| Formula | Space group | Case | Method | Remark | Calculated widest gap near the Fermi level [eV] |
|---|---|---|---|---|---|
| Li2VGeO5 | P4/nmm | Pb substitutional on Ge, sublattice concentration 1/4 | DFT-HSE06 | doubtful | 2.358 |